Simulation summary

Calculations on tetragonal Zr₂TiZn₃ (P4/mmm, No. 123) with AM05 yield an electronic density of states near the Fermi level (within about 0.2 eV) of 0.352 states/eV per atom.
Calculations on tetragonal CaPtGa₆ (P4/mmm, No. 123) (biaxially strained by +1% in the (001) plane, cell otherwise fixed) with vdW-DF-C09 yield an electronic density of states near the Fermi level (within about 0.2 eV) of 0.279 states/eV per atom.
Calculations on monoclinic NbAl₆ (C2/m, No. 12) (-1.6% strain applied along the [001] axis) with r2SCAN+SOC yield an electronic density of states near the Fermi level (within about 0.2 eV) of 0.466 states/eV per atom.
Calculations on monoclinic Fe₅Co₃NiPd (Cm, No. 8) (+0.75% strain applied along the [010] axis) with PBEsol yield an electronic density of states near the Fermi level (within about 0.2 eV) of 0.818 states/eV per atom, a spin polarization ratio near the Fermi energy of -61.97 %, a maximum atom-resolved spin moment of 2.771 μB, a strain-induced change in total energy of 0.339 meV atom⁻¹ and a uniaxial stress (tension positive) of 1.476 GPa.
With PBEsol, we obtain for tetragonal LaPtGa₅ (P4/mmm, No. 123) (remark: doubtful) an electronic density of states near the Fermi level (within about 0.2 eV) of 0.433 states/eV per atom.
Calculations on A15 Nb3Sn (Pm-3n) with MS-PBEl yield an electronic density of states near the Fermi level (within about 0.2 eV) of 1.414 states/eV per atom.
With SCAN+rVV10, we obtain for Mg4RhCd2Ag (R-3m) an electronic density of states near the Fermi level (within about 0.2 eV) of 0.320 states/eV per atom.
With r2SCAN-L, we obtain for orthorhombic TaCr₂B₄ (Immm, No. 71) an electronic density of states near the Fermi level (within about 0.2 eV) of 0.705 states/eV per atom.